When a free-standing (001) film of 6 cation layers cut from tetragonal (P42/nmc) HfO2 (indexed on a 3.6 × 3.6 × 5.2 Å cell, with 2 × (O replaced by 2 F) on each face per 25 Å² cell) is calculated with HSE06 on r²SCAN+rVV10 geometries (remark: not checked against measurements), the E_rel of the parent crystal (reference: bulk monoclinic P21/c) is 154.7 meV per cation.